First-principles data

Formula, Symmetry, System, Theory, Remark, Result, experiment
Cd3Hg2ZnTe6, P3m1, "+2.4% biaxial strain in the (0001) plane, other dimensions held", PBEsol, -, "average in-plane normal stress (+ tensile, − compressive) 2.079 GPa", -
orthorhombic SiCAs2, "Pmn2_1, No. 31", -, LDA, -, density of states within about 0.2 eV of the Fermi energy 0.094 states/eV per atom, -
orthorhombic Co3Al2B2, "Cmmm, No. 65", -, MACE-MPA-0 (machine-learned potential), without LO-TO splitting, highest phonon wavenumber at q = 0 (without LO–TO splitting) 801 cm⁻¹, -
hexagonal Y2HfTaZn12, "P-6m2, No. 187", -, r²SCAN, -, D_calc 8.338 g/cm3; avg. NN distance r_NN 2.716 angstrom; lattice parameter along the a axis 5.916 angstrom; c 8.686 angstrom; ⟨d⟩ from the Ta site to its 12 NNs 2.870 angstrom, -
Mo3GaC2, P63/mmc, -, r²SCAN, -, volume 12.4 A^3/atom, -
tetragonal TaAgZn6, "P4/mmm, No. 123", -, PET-MAD-S 1.6 (machine-learned potential), -, elastic constant C44 52.23 GPa; Poisson's ratio (Voigt–Reuss–Hill average) 0.354; aggregate compressional wave velocity V_P 3.969 km/s; v_t (polycrystal) 1.885 km/s; Debye temperature derived from elastic moduli 256.7 K, -
tetragonal Mn2Pt3Al, "P4mm, No. 99", -, PBEsol+DMFT, -, calculated electronic band gap 0.00 eV, -
monoclinic Rb2SrZn2S4, "C2/m, No. 12", on the lattice of Cs2SrZn2S4, GW (G₀W₀@PBE), -, calculated electronic band gap 3.53 eV, -
SrPtGa6, P4/mmm, -, MACE-MPA-0 (machine-learned potential), -, Voigt–Reuss–Hill shear modulus 28.56 GPa; Young's modulus E in the Hill approximation 74.39 GPa; elastic constant C11 99.88 GPa; elastic constant C12 34.95 GPa; elastic constant C13 47.99 GPa; elastic constant C33 104.8 GPa, -
Li3PSe4, Pmn21, -, PBEsol, -, average electron effective mass 0.63 m₀, -
BaNaBiS3, P21/m, on the lattice of BaAgBiS3, SCAN, -, calculated smallest valence-to-conduction band gap at the same k-point 1.771 eV, -
BiFeO3, P4mm, -, TASK, -, maximum site-projected spin moment 4.049 μB, "BiFeO3 (R3c): ordered moment = 3.8 μB (for Fe, approximate)"
triclinic Sc2Al3SiGe, "P-1, No. 2", P-1 order with 0% unlike pairs, SevenNet-l3i5 (machine-learned potential), -, volume 17.6 A^3/atom, -
tetragonal PbGe7, "P-4m2, No. 115", -, PBEsol, -, bulk modulus K 59 GPa, -
V6CrGe, R-3, -, PET-OMat-S (machine-learned potential), -, volume 13.3 A^3/atom, -
1T-zirconium ditelluride, "P-3m1, No. 164", -1.6% uniaxial strain along [1-100], rev-vdW-DF2, -, density of states within about 0.2 eV of the Fermi energy 0.336 states/eV per atom; average band velocity magnitude at E_F 4.946 10⁵ m/s; E(ε) − E(0) 1.568 meV atom⁻¹; applied uniaxial stress (σ > 0 for tension) -1.033 GPa, -